DFT results

According to DFT (LDA), HgZnSSe [R3m] has a volume of 23.5 Å³ per atom.

At the PET-MAD-S 1.6 (machine-learned potential) level, W₂TeCrO₁₂ [Pm] shows a volume of 13.4 Å³ per atom.

According to PBE+D3(BJ), ZnHgI₄ [P-4m2] has a volume of 37.8 Å³ per atom.

According to DFT-PBEsol, InGa₂N₃ [Cmc2₁] has a volume of 12.6 Å³ per atom.